Simulation summary

Formula; Space group; Theory; Energy of mixing from CaPbSe2 and CaSnSe2 in the P4/mmm structure [meV/atom]
PbSn2Ca3Se6; C2/m, #12; rev-vdW-DF2; 0.474